cubic Hf-Ta compound HfTa (Pm3̄m, no. 221), ε_biax = -2.25% in the (001) plane by PBEsol => theoretical band-gap energy 0.00 eV
LuGe3O6H3 (R3m) by vdW-DF-cx => theoretical Eg^dir 2.275 eV
Ca3In2O6 (I4/mmm), on the lattice of Sr3In2O6 by PBEsol => photon energy at which the absorption coefficient reaches 10 μm⁻¹ 3.340 eV, optical reflectance for 589 nm light 15.21 %, RI at 589 nm 2.221, imaginary part of the refractive index at 589 nm 0.320, RI at 193 nm 1.836, imaginary part of the refractive index at 193 nm 1.403
tetragonal Mn-Mo compound MnMo₇ (P4/mmm, no. 123), +1.6% biaxial (100) strain at constant perpendicular cell length by LDA => total magnetic moment per atom 0.10 Bohr magnetons per atom
monoclinic CsH₃O₁₀S₂Zn₂ (C2/m, no. 12) by PBEsol => min. optical phonon freq. at Γ (imag. as negative) 18.87 cm-1, mean clamped-ion dielectric constant 2.645, directionally averaged long-wavelength refractive index 1.626
cinnabar-type cadmium telluride by HSE06 (remark: doubtful) => photon energy at which the absorption coefficient reaches 10 μm⁻¹ 2.737 eV, optical reflectance for 589 nm light 32.72 %, RI at 589 nm 3.651, imaginary part of the refractive index at 589 nm 0.273, RI at 193 nm 1.413, imaginary part of the refractive index at 193 nm 2.393 [expt.: CdTe (F-43m): refractive index 2.67 (at 2000 nm)]
Mg4Sb2S (I4/mmm) by PBEsol => volume per atom 23.6 A^3/atom
trigonal MoCr₃Al₂C₂ (molybdenum chromium aluminum carbide) (P3m1, no. 156), ε_biax = +1% in the (101̄0) plane by PET-OMat-S (machine-learned potential) => volume per atom 11.9 A^3/atom